Computed values

PBEsol predicts that CoPt₂Ni₂(010) surface (space group Imm2, No. 44) (5.4 Å film) has a mean nearest-neighbour distance of 2.449 Å, a slab thickness between the outermost nuclei of 3.678 Å and a shortest interatomic distance of 2.366 Å.